First-principles data

When Gd on B's site in zinc-blende BP (F-43m) (in the growth that favours it most, with chemical potentials relative to the elements of -3.63 eV for Gd and -0.9 eV for B) is calculated with r2SCAN with HSE06 band edges (remark: not converged with the cell's size; the defect may not keep this charge in a larger cell; the guest's 4f shell is frozen; not checked against measurements), the energy of formation for net charge -1 with the electron chemical potential at the VBM is 11.32 eV. We ran HSE06 on V_Si plus added H close to the interface between HfO2 and Si(001) (d = 3.1 Å into Si, interface 1: upper Si(001)/HfO2) (remark: one site in one model; not checked against measurements) and found that its dissociation energy for release of a free H atom, defect charge q = -1 in both initial and final states is 3.09 eV, its dissociation energy for release of a free H atom, defect charge q = -2 in both initial and final states is 2.60 eV and its E_bind (isolated H atom reference, EF = E_CBM(Si), > 0 if bound) is 2.90 eV.